First-principles data

| Crystal | Space group | Case | measured | Method | Result |
|---|---|---|---|---|---|
| c-silicon | - | - | refractive index = 3.42 (mid-infrared) | DFT (PBEsol) | photon energy at which the absorption coefficient reaches 10 μm⁻¹ 2.542 eV; R at 589 nm 41.47 %; index of refraction n for 589 nm light 4.617; imaginary refractive index (589 nm) 0.000; index of refraction n for 193 nm light 0.773; imaginary refractive index (193 nm) 2.603 |
| gold(III) chloride (AuCl₃) | P2₁/c | +1.5% shear strain between [001] and [010] | - | rev-vdW-DF2 | photon energy at which the absorption coefficient reaches 10 μm⁻¹ 1.537 eV; R at 589 nm 28.37 %; index of refraction n for 589 nm light 2.243; imaginary refractive index (589 nm) 1.417; index of refraction n for 193 nm light 2.006; imaginary refractive index (193 nm) 0.272 |
| Na2AlH5 | P4/mmm | +2.4% biaxial strain in the (110) plane | - | DFT (LDA) | photon energy at which the absorption coefficient reaches 10 μm⁻¹ 4.559 eV; R at 589 nm 10.63 %; index of refraction n for 589 nm light 1.968; imaginary refractive index (589 nm) 0.002; index of refraction n for 193 nm light 2.243; imaginary refractive index (193 nm) 1.767 |
| Ga₂AlN₂P | Imm2 | +0.5% biaxial strain in the (010) plane | - | DFT (r2SCAN) | photon energy at which the absorption coefficient reaches 10 μm⁻¹ 3.334 eV; R at 589 nm 23.14 %; index of refraction n for 589 nm light 2.852; imaginary refractive index (589 nm) 0.064; index of refraction n for 193 nm light 2.673; imaginary refractive index (193 nm) 1.862 |
| CuCd2GaS4 | Pmn21 | on the lattice of CuCd2GaSe4 | - | DFT (PBEsol) | photon energy at which the absorption coefficient reaches 10 μm⁻¹ 1.933 eV; R at 589 nm 27.26 %; index of refraction n for 589 nm light 3.028; index of refraction n for 193 nm light 2.105; imaginary refractive index (193 nm) 1.716 |
| SrTaNO2 | Pmc21 | +1% uniaxial strain along [010] | - | DFT (PBEsol) | photon energy at which the absorption coefficient reaches 10 μm⁻¹ 2.622 eV; R at 589 nm 23.26 %; index of refraction n for 589 nm light 2.826; imaginary refractive index (589 nm) 0.304; index of refraction n for 193 nm light 1.692; imaginary refractive index (193 nm) 1.183 |
| LuScCu₂O₂Se₂ | P4mm | -4.5% uniaxial strain along [110], other dimensions held | - | mBJ | photon energy at which the absorption coefficient reaches 10 μm⁻¹ 2.672 eV; R at 589 nm 24.94 %; index of refraction n for 589 nm light 2.995; imaginary refractive index (589 nm) 0.000; index of refraction n for 193 nm light 2.675; imaginary refractive index (193 nm) 1.742 |
| Na₄TaNb₃N₈ | P4̄ | - | - | DFT (PBEsol) | photon energy at which the absorption coefficient reaches 10 μm⁻¹ 2.781 eV; R at 589 nm 24.77 %; index of refraction n for 589 nm light 2.982; imaginary refractive index (589 nm) 0.000; index of refraction n for 193 nm light 1.849; imaginary refractive index (193 nm) 1.599 |
| HfV₂WO₁₀ | P4 | at 5 GPa | - | hybrid DFT (HSE06) | photon energy at which the absorption coefficient reaches 10 μm⁻¹ 4.607 eV; R at 589 nm 14.63 %; index of refraction n for 589 nm light 2.239; imaginary refractive index (589 nm) 0.000; index of refraction n for 193 nm light 2.067; imaginary refractive index (193 nm) 1.352 |
| B8 barium oxide | - | -1.6% biaxial strain in the (11-20) plane | unstrained BaO (rock-salt, Fm-3m): refractive index = 1.98 (at 589 nm) | DFT (PBEsol) | photon energy at which the absorption coefficient reaches 10 μm⁻¹ 3.678 eV; R at 589 nm 16.29 %; index of refraction n for 589 nm light 2.354; imaginary refractive index (589 nm) 0.000; index of refraction n for 193 nm light 2.401; imaginary refractive index (193 nm) 1.232 |
| Ag2Bi2ZrO4Se2 | I4/mmm | +1.5% biaxial strain in the (001) plane | - | DFT (PBEsol) | photon energy at which the absorption coefficient reaches 10 μm⁻¹ 1.570 eV; R at 589 nm 36.86 %; index of refraction n for 589 nm light 3.872; index of refraction n for 193 nm light 1.904; imaginary refractive index (193 nm) 1.967 |
| YbI2 | Pnnm | +1.8% shear strain between [001] and [100] | - | DFT (r2SCAN) | photon energy at which the absorption coefficient reaches 10 μm⁻¹ 5.014 eV; R at 589 nm 11.68 %; index of refraction n for 589 nm light 2.039; imaginary refractive index (589 nm) 0.000; index of refraction n for 193 nm light 2.575; imaginary refractive index (193 nm) 1.477 |